Simulation summary

formula	symmetry	system	theory	remark	result
reaction WOF4(g) + 3/2 N2H4(g) → W(s) + 3/2 N2(g) + H2O(g) + 4 HF(g)	-	-	optB88-vdW//rev-vdW-DF2	this method missed its lab check, putting depositions too far uphill	electronic energy change of the reaction, ΔE 2.01 eV; reaction free energy at 200 °C with each gas at 1 bar -0.92 eV; reaction free energy at 300 °C with each gas at 1 bar -1.46 eV; reaction free energy at 400 °C with each gas at 1 bar -2.01 eV
the gas-phase dissociation Ti(iPr)Cl3 → Ti(iPr)Cl2 + Cl	-	-	CCSD(T)//ωB97X-D3(BJ)	not checked against measurements; some of this molecule's thresholds have a large triples correction	bond cleavage energy at 0 K 4.42 eV
H-terminated GaN(0001)	-	reaction GeH4(g) + H* → GeH3* + H2(g) (exchange with a surface group; the molecule's H atom bonds to the surface group's H atom, and the rest of the molecule stays on the surface) at a surface Ga atom, H on three top atoms in four, 1.05 nm² cell	ωB97M-V//r2SCAN+rVV10	not checked against measurements	surface reaction barrier from the adsorbed reactant, E_act 1.32 eV; apparent activation energy (TS relative to the separated reactants) 0.66 eV; ΔE‡_rev (adsorbed products) 1.07 eV
HfO2	-	recoiling O atom, monoclinic baddeleyite structure, axes a < b < c, β = 99°, bonded to 3 Hf, 192-atom cell at 0 K, kicked along [0.56 1 0.7], 55° from pointing at a bonded neighbour, on a line that passes 0.8 Å from the O atom 2.7 Å ahead, one trajectory after a recoil of 35.7 eV	r2SCAN molecular dynamics	-	PKA kinetic energy at t = 2.71 fs 33.73 eV; PKA kinetic energy at t = 3.8 fs 32.05 eV; PKA kinetic energy at t = 5.48 fs 28.96 eV; PKA kinetic energy at t = 8.44 fs 24.10 eV; PKA kinetic energy at t = 12.36 fs 19.64 eV; PKA kinetic energy at t = 18.39 fs 12.08 eV
C on N's site with added H near the interface of Al2O3 on GaN(0001)	-	6.1 Å into the GaN from interface 2, the N face, (000-1), of GaN against Al2O3	hybrid DFT (HSE06)	one site in one model; not checked against measurements	H binding energy (positive if bound) relative to interstitial H 5.1 Å into GaN, Fermi level at the GaN VBM 0.18 eV; E_b (positive = bound) vs. H_i at 5.1 Å depth in GaN, E_F = (E_V + E_C)/2 of GaN 1.10 eV; H trapping energy relative to the H interstitial 5.1 Å into GaN (positive = bound), E_F = E_C of GaN 0.42 eV
interstitial O at the Σ5 (310)[001] symmetric tilt grain boundary in bcc Mo	-	one O atom per 0.31 nm² of boundary, pulled along its normal at 0 K with the lateral lattice held, 52-site bicrystal 5.2 Å across at its narrowest with boundaries 13 Å apart, strain counted from the clean bicrystal's length, tension positive	DFT-PBEsol	a rearranged structure's, as it has already given way in part	tensile stress at 9% strain 21.7 GPa; tensile stress at 12% strain 26.7 GPa; tensile stress at 15% strain 29.2 GPa
clean nickel (111) surface	-	ordered monolayer of the phosphonic acid C2H7O3P (R-PO(OH)2 → RPO3H* + ½ H2, R = ethyl), 3.21 molecules per nm², 1 per cell	rev-vdW-DF2	this kind of calculation missed its lab check; such changes were mostly too negative	work function change upon coating -1.38 eV
a-SiO2 carrying 1.4 free OH nm⁻²	-	reaction Si(OiPr)3* + iPrOH(g) → Si(OiPr)4* + H* (on O) at a top Si atom (originally bonded to 4 O), 1.45 nm² cell	RPBE//r2SCAN+rVV10	not checked against measurements; a state may be metastable; another Si also takes a fifth neighbour, which the equation doesn't show; one patch of a glass that a learned potential made; the site is in a strained three-membered ring; the surface is metastable, as it has a lower form	reaction energy of ligand uptake 0.30 eV
gas-phase reaction LaCp2(OtBu) → LaCp2 + OtBu	-	-	a collision-limit estimate on ωB97M(2)//PBE0-D3(BJ)	not checked against measurements	log₁₀ of the upper-bound high-pressure-limit rate coefficient in s⁻¹ at 200 °C -33.9; log₁₀ of the upper-bound high-pressure-limit rate coefficient in s⁻¹ at 300 °C -24.6; log₁₀ of the upper-bound high-pressure-limit rate coefficient in s⁻¹ at 400 °C -18.0
amorphous In-Ga-Zn oxide (In:Ga:Zn = 4:1:1)	-	Zn atom (neighbours O at 1.87, 2.00, 2.04 and 2.15 Å; nearest metal In at 3.11 Å; 2.43 Å from the defect) at interstitial H (charge +1; as a hydroxyl; nearest metals Zn at 2.4 Å, Zn at 2.5 Å, In at 2.6 Å, Ga at 2.6 Å and Ga at 2.8 Å)	HSE06 on r2SCAN geometries	such values missed their lab check; a learned potential made the glass	QCC C_Q for Zn-67 -30.2 MHz; η_Q 0.34
interstitial Si atom in the vicinity of the SiO2/Si3N4 interface	-	1.8 Å into the amorphous SiO2 from interface 1, bonded to 1 N + 2 O + 1 Si at charge +2, bonded to 2 O + 2 Si at charge 0	HISS	one site in one model; a metastable level in HSE06; includes a wider rearrangement of the stack; the defect moves or rebonds away from this site; not converged with the cell's size; the same calculation in HSE06 missed its lab check	thermodynamic transition level ε(+2/+1) relative to the valence band maximum of amorphous Si3N4 2.35 eV
interstitial Al in amorphous GeSe	-	charge +2, mean over cells	DFT (r2SCAN)	a learned potential made the glass; charge or spin leaves the guest in some cells	Bader charge on the aluminum (Al) atom at the migration transition state 2.13 e; transition-state total magnetic moment for migration 1 Bohr magnetons; shortest interatomic distance to Al at the migration transition state 2.32 angstrom; transition-state strain energy of the glass matrix for migration 2.96 eV
c-Si	-	complex formed by tellurium on a lattice site and carbon on a lattice site (Te_Si–C_Si), charge +1, spin 1/2, about C3v symmetry, nucleus: Si with 4 Si at 2.35 to 2.36 Å, 8.29 Å from the atom with the most spin, mean of 3 alike	PBEsol on HSE06 geometries	sensitive to the k-mesh	net spin within the atom's Voronoi cell 0.004 electrons
the first intermediate in the aqueous cleavage of the Si-N bond of SiF3-NHSiH3 (a cluster model of silicon nitride) by water	-	4 further explicit waters, in pure water, associative path; at this point: adduct	ωB97M-V/SMD//B3LYP-D4	-	Si–N(leaving group) Wiberg bond index 0.76; charge of the central Si in Knizia's intrinsic atomic orbital scheme 1.98 e; net atomic charge of the leaving N from IAO population analysis -1.19 e; Si-O WBO (newly formed bond) 0.55
amorphous In-Ga-Zn oxide (In:Ga:Zn = 1:4:1)	-	O atom (of a hydroxyl; neighbours Ga at 1.87 Å (which has 4 O), Ga at 2.15 Å (5 O), In at 2.34 Å (6 O); H at 0.995 Å; 1.0 Å from the defect) at interstitial H (charge +1; as a hydroxyl; nearest metals Ga at 2.2 Å, Zn at 2.4 Å, Ga at 2.7 Å, In at 2.8 Å and In at 2.9 Å)	HSE06 on r2SCAN geometries	such values missed their lab check; a learned potential made the glass; the sign means little, as η is near 1	C_Q (e²qQ/h) of ¹⁷O 4.37 MHz; η_Q 0.86
a free-standing (010) film of 6 cation layers cut from polar orthorhombic (Pca21) HfO2	-	polar axis c, 2×1 cell, bare, doped with 1 Ti for Hf per 53 Å² cell, dopants in the second cation layer at the face with the higher vacuum level before doping	r2SCAN+rVV10	not checked against measurements; the k-mesh can miss a band edge	IE on the side of the slab with the higher vacuum level before doping 7.99 eV; IE on the side of the slab with the lower vacuum level before doping 8.11 eV; χ, face with the higher vacuum level pre-doping 4.69 eV; electron affinity at the face with the lower vacuum level before doping 4.81 eV; calculated VBM–CBM gap (counting any surface states) 3.30 eV
gas-phase ligand-exchange reaction SiF2(CH2CH3)2 + Zn(C2H5)2 → SiF(CH2CH3)3 + Zn(C2H5)F	-	-	transition-state theory with Eckart tunneling on r2SCAN-D4//ωB97X-D3(BJ)	not checked against measurements	log10 k at 100 °C (high-pressure limit, k in cm³ molecule⁻¹ s⁻¹) -31.2; log10 k at 200 °C (high-pressure limit, k in cm³ molecule⁻¹ s⁻¹) -28.1; log10 k at 300 °C (high-pressure limit, k in cm³ molecule⁻¹ s⁻¹) -26.1; log10 k at 400 °C (high-pressure limit, k in cm³ molecule⁻¹ s⁻¹) -24.6
hexagonal NbB2	P6/mmm	Ge_i migration	PBEsol on r2SCAN geometries	not checked against measurements	energy of the true interstitial relative to the lowest-energy configuration, in which it occupies a host site 3.16 eV
the reaction SiH3N(CH3)2* → SiH2N(CH3)2* + H* on Si-terminated tetragonal WSi2(112) precovered with 6.4 Br per nm²	-	1.24 nm² cell	RPBE//rev-vdW-DF2	the layer has a lower arrangement that the search missed; the surface itself rearranges; the layer rearranges into a higher form than its reference, and a lower one may exist; DFT didn't follow the whole path; it binds differently on the clean surface	TS energy shift, covered minus clean surface, gas-referenced 2.59 eV
RhSi	P213	B20 structure, in tension along [110], other stresses relaxed	DFT (r2SCAN)	-	volume change at 1% tensile strain 0.4 %; volume change at 2.5% tensile strain 0.9 %; volume change at 5% tensile strain 1.9 %; volume change at 7.5% tensile strain 2.9 %; volume change at 10% tensile strain 3.9 %; volume change at 10.8% tensile strain 4.2 %
(OH + H)/Ge(100)-(2×1) (one pair per dimer, all OH on one side of the row)	-	C atom (in C5H2F6O2; bonded to H and 2 C) of reacted hexafluoroacetylacetone (enol) (turned into C5H3F6O3 (with OH from the slab, on Ge)), coverage 0.78 per nm²	PBEsol ΔSCF on r2SCAN+rVV10 geometries	not checked against measurements; other products may be lower	C 1s BE shift from C bonded to H and 2 C in Hhfac vapor -2.32 eV
the reaction AlH3(N(CH3)3)* → AlH3* + N(CH3)3* on Al/Ni-terminated NiAl(110) precovered with 3.0 Me-amd per nm²	-	1.64 nm² cell, Me-amd: N,N'-dimethylacetamidinate	optB88-vdW//rev-vdW-DF2	the same calculation in rev-vdW-DF2 missed its lab check on clean surfaces' barriers; getting through the layer probably has a higher barrier; it binds differently on the clean surface; the clean surface's cell may differ in width; the clean surface's value is doubtful	TS energy shift, covered minus clean surface, gas-referenced 1.37 eV
clean RuO2(110) surface	-	ordered monolayer of the sulfonic acid C4H10O3S (R-SO3H → RSO3* + H*, R = butyl, H* on a surface anion), 3.4 molecules per nm², 2 per cell	optB88-vdW on rev-vdW-DF2 geometries	not checked against measurements; r2SCAN+rVV10's magnetism here may be an artefact; without spin, though the layer may be magnetic	energy of reaction per attached molecule starting from the unfunctionalised substrate and the gas (negative if downhill) -3.09 eV
splitting of adsorbed CH3CH2C into adsorbed CH3CHC and one hydrogen adatom on the silicon-terminated (210) face of HfSi (axis lengths b < c < a)	-	-	RPBE//rev-vdW-DF2	-	barrier height from the adsorbed reactant to the transition state 0.65 eV
clean MgO(100)	-	C atom (in CH3; bonded to 3 H, and to Mg of the surface) of the adsorbed product of the step AlMe3 → AlMe2* + Me*, coverage 0.71 per nm²	r2SCAN ΔSCF on r2SCAN+rVV10 geometries	not checked against measurements; the product may have lower forms	ΔBE(C 1s) vs. C bonded to 3 H and Al in AlMe3(g) -3.61 eV; initial-state C 1s CLS (ref.: C bonded to 3 H and Al in gas-phase TMA, AlMe3) -2.47 eV; relaxation part of the C 1s core-level binding-energy shift relative to C with 3 H and Al neighbors in isolated gas-phase trimethylaluminum -1.14 eV
cubic Y2O3	Ia-3	Bi on Y's site, on the Y site with 6 O neighbours at a mean 2.28 Å, net spin 0 μB at charge 0 and 1 μB at charge -1	HISS	one charge is never the lowest (negative U); this method missed its lab check	(0/−) CTL above the VBM 5.40 eV; (0/−) CTL below the CBM 1.03 eV
amorphous Ga2O3	-	O atom (bonded to 3 Ga; 3.00 Å from the defect) at interstitial H (charge -1; as H on metal; nearest metals Ga at 1.5 Å, Ga at 2.5 Å, Ga at 2.8 Å, Ga at 3.2 Å and Ga at 3.4 Å)	DFT (r2SCAN)	such values missed their lab check; a learned potential made the glass; usually not the lowest form at this charge	C_Q (e²qQ/h) of ¹⁷O 3.42 MHz; η_Q 0.77
polar o-Hf0.5Zr0.5O2 with 6.25% of the cations replaced by Ag and 4.69% of the O sites left vacant as compensation	-	stress-free, one quasi-random Hf15Zr15Ag2O61 cell	DFT (r2SCAN)	not checked against measurements	unit-cell parameter a 5.250 angstrom; b-axis lattice parameter 5.060 angstrom; lattice constant c 5.114 angstrom
near-interface O vacancy with both H and F added, for a-Al2O3 on a-InGaZnO4	-	5.1 Å into the amorphous Al2O3 from interface 1	hybrid DFT (HSE06)	one site in one model; shallow levels aren't counted	thermodynamically stable charge state for all Fermi levels in the gap of amorphous InGaZnO4 2 e
ZnO (P63mc) with Ti on 1.39% of the Zn sites (5.9×10²⁰ cm⁻³)	-	periodic array of neutral dopants, at the undoped r2SCAN lattice, no spin-orbit coupling	TASK on r2SCAN geometries	not checked against measurements	E_F relative to the CB edge (undoped host, equal number of excess electrons, jellium countercharge) 1.149 eV
polar Pca2₁ phase of Hf0.5Zr0.5O2 with 9.38 cat.% Sc and 9.38 cat.% P	-	stress-free, one quasi-random Hf13Zr13Sc3P3O64 cell	r2SCAN+rVV10	-	cell volume normalised by the number of cation sites 33.49 Å^3; average polar anion displacement relative to the fluorite structure 0.215 angstrom
tetragonal HfSiO4	I41/amd	substitutional lead impurity at the hafnium site (Pb_Hf)	DFT (r2SCAN)	-	Bader charge of the Pb atom in charge state 0 2.37 e; Bader charge of the Pb atom in charge state -1 1.92 e; Bader charge of the Pb atom in charge state -2 1.51 e